{"compound": "Ta4Mo3Mn intermetallic", "space_group": "P4/mmm", "method": "r²SCAN", "atomic volume [Å³/atom]": 16.1}
{"compound": "Ag5Al2 intermetallic", "space_group": "C2/c", "method": "r²SCAN", "average QTAIM atomic volume of Ag [Å3]": 18.5, "average QTAIM atomic volume of Al [Å3]": 11.9}
{"compound": "barium lanthanum telluride BaLa2Te4", "space_group": "Cmcm", "method": "r2SCAN+rVV10", "occupied Te 5s band centre relative to the VBM [eV]": -9.85, "occupation n_5p per Te atom": 4.8, "occupied Te 5p band centre relative to the VBM [eV]": -1.48}
{"compound": "cesium mercury manganese chloride Cs2Hg2MnCl4", "space_group": "I4/mmm", "method": "r2SCAN+rVV10", "Mn-projected spin moment magnitude from a calculation with spin-orbit coupling [Bohr magnetons]": 4.30}
{"compound": "Y2Fe3Ru intermetallic", "space_group": "P63/mmc", "method": "r²SCAN", "hyperbolic spectral bandwidth Δ(ħω) [eV]": 0.00, "average interband ε₂ between 800 and 2500 nm": 46}
{"compound": "SrLaPt2 intermetallic", "space_group": "P4/mmm", "method": "r²SCAN", "C_abs/V of a small sphere in water (400–700 nm) [μm²/μm³]": 17, "C_abs/V of a small sphere in water (700–1350 nm) [μm²/μm³]": 8.6}
{"compound": "MgZr5Rh6 intermetallic", "space_group": "Immm", "method": "r²SCAN", "ε′(633 nm)": 0.24, "ε″(633 nm)": 12}
{"compound": "RbNaZn3O4", "space_group": "Cm", "method": "r2SCAN+SOC", "spin splitting of the valence band [meV]": 0.00, "SOC-induced conduction-band spin splitting [meV]": 0.00}
{"compound": "lithium beryllium iodide Li2BeI4", "space_group": "I-42m", "method": "r2SCAN+rVV10", "conduction-band effective mass [m_0]": 0.53}
{"compound": "Rb3YNp2Te6", "space_group": "C2/m", "method": "HSE", "calculated lowest direct bandgap [eV]": 1.90}
{"compound": "Tb3Au3Sb4", "space_group": "I-43d", "method": "HSE", "remark": "4f levels left out", "calculated lowest direct bandgap [eV]": 1.12, "calculated E_gap with SO coupling [eV]": 0.85, "calculated min. direct gap (incl. SOC) [eV]": 1.00}
{"compound": "cesium rubidium aluminum fluoride Cs2RbAl3F12", "space_group": "R-3m", "method": "r²SCAN", "atomic volume [Å³/atom]": 15.3}